crystal & case & method & remark & lowest segregation energy relative to the same kind of site in bulk RuAl (negative if bound) [eV] \\
\hline
W_Ru at the Σ7 (321)[$\bar{1}$11] STGB in CsCl-type RuAl & 1.0 solute atoms per nm² & PBEsol & not checked against measurements & -0.62 \\